DFT results

When (O2)_i in a-InZnO (In:Zn = 1:3) (site bordering a void, geometry at charge 0: spin-triplet O2, one O without metal bonds, the other with d(O–Zn) = 2.47 Å) is calculated with HSE06 (remark: a learned potential made the glass; not checked against measurements, and a related check on crystals missed; one site in one model; includes a lasting rearrangement of the glass), the effective correlation energy U is 0.30 eV.
When the reaction MoO2Cl2 → MoO2Cl* + Cl* on bare NiAl(110) slab (0.92 nm² periodic slab model) is calculated with r2SCAN+rVV10, the Bader charge on the reacting Ni atom in the transition state is -2.00 e, the Bader charge on the reacting Al atom in the transition state is 1.93 e, the Bader charge on the reacting Mo atom in the transition state is 1.88 e and the Bader charge on the reacting Cl atom in the transition state is -0.78 e.
We ran scalar-relativistic CCSD(T) on an isolated pair of neutral N and Fe atoms (lowest electronic state found, classical scattering by the repulsive part of the potential, by centre-of-mass energy) (remark: not checked against measurements) and found that its transport cross-section σtr at E = 100 eV is 1.82 Å², its transport cross-section σtr at E = 300 eV is 1.10 Å², its transport cross-section σtr at E = 1000 eV is 0.543 Å² and its transport cross-section σtr at E = 3000 eV is 0.227 Å².
We ran PBEsol on polar orthorhombic (Pca21) HfO2 with Y on 12.5% of the cation sites and F on 6.25% of the anion sites (unstressed, disorder represented by a single Hf28Y4O60F4 quasirandom cell) (remark: not checked against measurements) and found that its unit-cell dimension a is 5.255 Å, its lattice constant b is 5.062 Å and its unit-cell parameter c is 5.098 Å.